rhombohedral ScAlO$_3$ (scandium orthoaluminate) (#161), (11-20) slab, 10.2 Å film
functional: rigid-ion Morse (force field)
E$_{surf}$: 2.1 J/m2

rhombohedral Sc$_2$In$_2$Al$_3$GaO$_{12}$ (#146)
functional: DFT (LDA)
remark: doubtful: it includes the strain energy of another functional's geometry
enthalpy of mixing ΔH$_{mix}$ from the R3 end members ScInAl$_2$O$_6$ and ScInGa$_2$O$_6$: 2.669 meV per atom